Computed values

compound & space group & theory & result \\
\hline
CrMnNi$_4$Sn$_2$ & R-3m & DFT (r2SCAN) & resistivity × MFP, worst axis 14.7 ×10⁻¹⁶ Ω m²; transport spin polarization 41 % \\
Ba2PdPt3In4 & P-4m2 & DFT (r2SCAN) & resistivity × MFP, worst axis 43.0 ×10⁻¹⁶ Ω m² \\
Au$_2$BaGeSn & P4/nmm & DFT (r2SCAN) & resistivity × MFP, worst axis 50.7 ×10⁻¹⁶ Ω m² \\
Sr2ZnAl4Si3 & P-4m2 & DFT (r2SCAN) & resistivity × MFP, worst axis 118 ×10⁻¹⁶ Ω m² \\
AuCa$_2$Ga$_5$ & Cmcm & DFT (r2SCAN) & resistivity × MFP, worst axis 35.4 ×10⁻¹⁶ Ω m² \\
Ge$_2$InY & P4/mmm & DFT (r2SCAN) & resistivity × MFP, worst axis 10.9 ×10⁻¹⁶ Ω m² \\
BCa$_2$Pd$_6$ & P4/mmm & DFT (r2SCAN) & resistivity × MFP, worst axis 28.3 ×10⁻¹⁶ Ω m² \\
InSr & Cmcm & DFT (r2SCAN) & resistivity × MFP, worst axis 102 ×10⁻¹⁶ Ω m² \\
NiSnAs & P21/c & DFT (r2SCAN) & resistivity × MFP, worst axis 56.4 ×10⁻¹⁶ Ω m² \\
CaLa3 & R-3m & DFT (r2SCAN) & resistivity × MFP, worst axis 24.1 ×10⁻¹⁶ Ω m² \\
Fe3Ni4 & Immm & DFT (r2SCAN) & resistivity × MFP, worst axis 12.2 ×10⁻¹⁶ Ω m²; transport spin polarization 60 % \\
AlMgScZn & Pmmm & DFT (r2SCAN) & resistivity × MFP, worst axis 20.5 ×10⁻¹⁶ Ω m² \\
Sr2Ir5Ge4 & Fmmm & DFT (r2SCAN) & resistivity × MFP, worst axis 59.0 ×10⁻¹⁶ Ω m² \\
SrMgAl & Pnma & DFT (r2SCAN) & resistivity × MFP, worst axis 31.8 ×10⁻¹⁶ Ω m² \\
Rh$_2$Sn$_3$Sr$_2$ & C2/m & DFT (r2SCAN) & resistivity × MFP, worst axis 31.8 ×10⁻¹⁶ Ω m² \\
Cu$_2$In$_2$La & C2/m & DFT (r2SCAN) & resistivity × MFP, worst axis 17.9 ×10⁻¹⁶ Ω m² \\